Calculated properties

- free-standing (010) slab of monoclinic (P21/c) Hf0.5Zr0.5O2 with 6 cation layers, alternating Hf and Zr planes, 4 H2O adsorbed per 27 Å² cell on each surface: r2SCAN+rVV10 (remark: not checked against measurements) surface stress component parallel to the 5.11 Å lattice vector (positive = tensile) -0.54 N/m, surface stress ⊥ 5.11 Å cell edge (+ tensile, − compressive) -1.29 N/m, magnitude of the surface shear stress along the 5.11 Å cell edge 0.33 N/m
- aqueous conversion of [Mg(HO2)(OH)(H2O)3] (trigonal bipyramidal, singlet, ligand bound by 1 O, protonated at O) to [Mg(HO2)(OH)(H2O)2] (trigonal bipyramidal, singlet, ligand bound by 1 O and 1 OH, protonated at coordinated O), balanced by liquid water; ligand, in any protonation state: peroxide: LC-ωPBE-D3(BJ)/SMD//B3LYP-D4 with no outer waters (remark: not checked against measurements) standard ΔG at 25 °C -0.7 kJ/mol
- solid SbF3, molecular crystal, space group Ama2, 2 formula units per primitive cell: rev-vdW-DF2 (remark: this method missed its lab check on differences between like compounds; melting and decomposition are ignored; the crystal's bond lengths may be wrong, to judge by measurements; this functional's sublimation energies depend on the pseudopotentials) decimal logarithm of the saturated vapour pressure in Pa at 25 °C -4.8, decimal logarithm of the saturated vapour pressure in Pa at 150 °C 0.8, decimal logarithm of the saturated vapour pressure in Pa at 200 °C 2.2, decimal logarithm of the saturated vapour pressure in Pa at 250 °C 3.3, T_subl at p_sat = 1 Torr 470 K
- gas-phase electron-impact dissociative ionization e + Co(CO)(NO)(OH2) → Co(NO)(OH2)⁺ + CO + 2e: CCSD(T)//ωB97X-D3(BJ) (remark: not checked against measurements; some of this molecule's thresholds have a large triples correction; a ground state's spin is unsure) reaction threshold energy from thermochemistry at 0 K 7.79 eV